r2SCAN+rVV10 with HSE06 band edges run on Pm-3m ScPd3(111) on Pmc21 AlGaN2(100) [wurtzite (11-20)] (remark: this method failed a lab check: a barrier's change between two metals on one substrate) finished: electron barrier = 2.07 eV, hole barrier = 2.32 eV
r2SCAN+rVV10 run on P63/mmc Cd(0001) on I-42m Zr3GeO8(101) finished: shortest distance across = 2.43 Å, interface dipole = 0.580 eV
r2SCAN run on HfMoC2 in P63/mmc finished: net magnetic moment = 0.00 μB per atom
r2SCAN run on Cr5B6 in Cmmm, no. 65, (131) face finished: work function = 5.02 eV
r2SCAN+rVV10 run on Fm-3m CaO(100) on Fm-3m Mg2Sn(111) finished: work of separation = 0.800 J/m², shortest distance across = 2.02 Å, interface dipole = -1.74 eV
r2SCAN+rVV10 run on R-3m Y2C(0001) on P6/mmm SrAg5(0001) finished: work of separation = 2.12 J/m², shortest distance across = 2.88 Å, contact potential = -0.299 eV
r2SCAN run on Fe5Co4Al in P4/mmm, no. 123 finished: density = 7.78 g/cm³, energy above competing phases = 21 meV/atom, cohesive energy = 4.82 eV/atom, states at Fermi level = 0.29 per eV per atom
HSE06 run on Na3CuTa2Sb2O12 in P4_2/n, no. 86 finished: calculated band gap = 1.51 eV
r2SCAN+rVV10 with HSE06 band edges run on cubic CdS (100)/trigonal Ag2BaS2 (10-11) stack finished: valence offset (film less substrate) = -0.790 eV, conduction offset (film less substrate) = -0.667 eV
r2SCAN+rVV10 with HSE06 band edges run on P63/mmc V2AlC(10-10) on P42/mnm GeO2(110), fit 2 (remark: this method failed a lab check: a barrier's change between two metals on one substrate) finished: electron barrier = 0.0697 eV, hole barrier = 3.68 eV
r2SCAN run on Hf6NiGaSb in P-6, no. 174, (11-21) face, ISPIN = 1 finished: surface energy = 1.87 J/m²
r2SCAN+rVV10 run on monolayer ZrSe3 in contact with Ta2Se finished: unrelaxed work of separation = 0.424 J/m², spacing = 3.27 Å, work function of the contact = 3.75 eV, change of vacuum level on adding the sheet = 1.41 eV
r2SCAN run on Ti5Ge3/InAs (100) finished: interface energy = 0.262 J/m²
r2SCAN+rVV10 run on Y8CN3 in R-3m, no. 166 finished: volume = 21.4 Å³ per atom
r2SCAN+rVV10 run on Fe (110) on a TiO2-terminated SrTiO3 (001) substrate (remark: this method failed a lab check: a work of adhesion's change between two substrates) finished: work of separation = 1.91 J/m², work of adhesion (at most twice the metal's surface energy) = 1.91 J/m², contact angle = 109 degrees
r2SCAN with HSE06 band edges run on AuTi on amorphous Al2O3 (remark: a learned potential made the glass; doubtful) finished: hole barrier = 4.32 eV